| Crystal | Space group | Theory | Result |
|---|---|---|---|
| Na$_{2}$Ca$_{3}$HfO$_{6}$ | C2/m | r²SCAN | m$_{h}$* (12° from c) 1.6 m_e; hole effective mass at 12° from the a* axis 2.3 m_e; hole eff. mass (b direction) 3.0 m_e |
| C$_{12}$H$_{18}$CdN$_{10}$O$_{10}$P$_{2}$ | P-1 | r2SCAN+rVV10 | hole mass 13° off [110] 3.0 m_e; hole mass 10° off [1−1−1] 9.5 m_e; hole mass 12° off [101] 13 m_e |
| TlGdP$_{2}$S$_{6}$ | P2$_{1}$ | r2SCAN+rVV10 | effective hole mass parallel to a 0.53 m_e; hole eff. mass (b direction) 2.5 m_e; m$_{h}$* (⊥ ab plane) 8.8 m_e |
| BiFe(AsO$_{4}$)$_{2}$ | I-4m2 | r2SCAN+U | ab-plane hole mass 0.47 m_e; hole effective mass along the c axis 7.8 m_e |